First-principles data

NO2F in Cmc21, (100) surface
functional: r2SCAN+rVV10
surface energy: 0.1 J/m²

C10 Mg1 Si10 (0001) in P3m1
functional: DFT-r2SCAN
remark: may be polar
surface energy: 1.8 J/m²

Fe2OsBe2Si3 in P4/mmm
functional: DFT-r2SCAN
largest atomic moment: 0.82 μB
magnetisation: 0.04 T
size of the spin polarisation at Fermi level: 44 %
lead of parallel spins over the best other order: 10.1 meV per magnetic atom

CuZnSe2 in R3m
functional: r2SCAN, for the best-conducting or the mean polarisation
energy of the lowest plasmon for the best-conducting or the mean polarisation: 1.95 eV